Calculated properties

r²SCAN molecular dynamics gives the recoil ejection of Cl from the surface of pristine Si(100) in the p(2×2) buckled-dimer reconstruction after an uptake of 0.8 HCl nm⁻² (kick along the outward normal to the Cl atom, which has 1 Cl-Si bond to the surface and is outermost, 1.18 nm² cell at 0 K, one trajectory after a recoil of 5.064 eV) a perpendicular kinetic energy E⊥ of Cl at 10.14 fs of 4.15 eV, a perpendicular kinetic energy E⊥ of Cl at 22.36 fs of 2.86 eV, a perpendicular kinetic energy E⊥ of Cl at 35.56 fs of 1.92 eV, a perpendicular kinetic energy E⊥ of Cl at 53.16 fs of 1.18 eV and a perpendicular kinetic energy E⊥ of Cl at 75.16 fs of 0.80 eV.